{"formula": "HfFeP", "sg": "Pnma", "case": "sulfur replacing phosphorus (SP), 1 in 8", "xc": "HSE06", "density of states within about 0.4 eV of the Fermi level [states/eV per atom]": 0.424}
{"formula": "LaSc3Al8", "sg": "P3m1", "xc": "PBEsol", "density of states within about 0.4 eV of the Fermi level [states/eV per atom]": 0.586}
{"formula": "Ru2ZnAl3", "sg": "P4/mmm", "xc": "rMS-RPBEl", "density of states within about 0.4 eV of the Fermi level [states/eV per atom]": 0.282}
{"formula": "Zr2RuPd", "sg": "P4/mmm", "case": "cobalt replacing ruthenium (CoRu), 1 in 8", "xc": "PBEsol", "density of states within about 0.4 eV of the Fermi level [states/eV per atom]": 0.873, "spin polarisation near the Fermi level [%]": 0.03, "net spin moment of the cell [μB]": 0.734, "largest spin moment on one atom [μB]": 0.910}
{"formula": "Pt3AgCu2Al2", "sg": "Pmmm", "case": "palladium replacing copper (PdCu), 1 in 8", "xc": "r²SCAN+SOC", "density of states within about 0.4 eV of the Fermi level [states/eV per atom]": 0.235}
{"formula": "Mg2AuIn", "sg": "P4/mmm", "case": "neutral B interstitial, 32-atom cell", "xc": "SOGGA", "density of states within about 0.4 eV of the Fermi level [states/eV per atom]": 0.341}
{"formula": "Zr2WCr2Mo", "sg": "C2/m", "xc": "rSCAN", "density of states within about 0.4 eV of the Fermi level [states/eV per atom]": 0.672}
{"formula": "LaFeSn3", "sg": "I4mm", "xc": "PBEsol", "density of states within about 0.4 eV of the Fermi level [states/eV per atom]": 0.597}
{"formula": "TaSiC2", "sg": "P-4m2", "case": "niobium replacing tantalum (NbTa), 1 in 8", "xc": "HSE06", "density of states within about 0.4 eV of the Fermi level [states/eV per atom]": 0.207}
{"formula": "Sr2CoCuP2", "sg": "P-6m2", "xc": "r²SCAN", "density of states within about 0.4 eV of the Fermi level [states/eV per atom]": 0.475, "spin polarisation near the Fermi level [%]": -62.06, "largest spin moment on one atom [μB]": 1.542}
{"formula": "Fe6IrGa", "sg": "R-3m", "xc": "LDA", "density of states within about 0.4 eV of the Fermi level [states/eV per atom]": 0.924, "spin polarisation near the Fermi level [%]": -18.72, "largest spin moment on one atom [μB]": 2.411}
{"formula": "MgPdNiIn", "sg": "F-43m", "case": "copper replacing palladium (CuPd), 12.5% Cu", "xc": "LDA", "density of states within about 0.4 eV of the Fermi level [states/eV per atom]": 0.489}
{"formula": "Hf2Mo3Si", "sg": "P63/mmc", "case": "neutral antisite silicon on the hafnium sublattice (SiHf), 36-atom cell", "xc": "r²SCAN", "density of states within about 0.4 eV of the Fermi level [states/eV per atom]": 0.646}
{"formula": "Ta3B2", "sg": "P4/mbm", "xc": "rev-vdW-DF2", "density of states within about 0.4 eV of the Fermi level [states/eV per atom]": 0.293}
{"formula": "Sc6ZnTe2", "sg": "P-62m", "case": "yttrium replacing scandium (YSc) (12-fold site), 1 in 18", "xc": "r²SCAN+SOC", "density of states within about 0.4 eV of the Fermi level [states/eV per atom]": 1.038}
{"formula": "Sr2MnPt3Si4", "sg": "C222", "case": "cobalt replacing platinum (CoPt) (4-fold site), 1 in 9", "xc": "PBEsol", "remark": "doubtful", "density of states within about 0.4 eV of the Fermi level [states/eV per atom]": 0.579, "spin polarisation near the Fermi level [%]": -11.95, "net spin moment of the cell [μB]": 6.06, "largest spin moment on one atom [μB]": 2.282}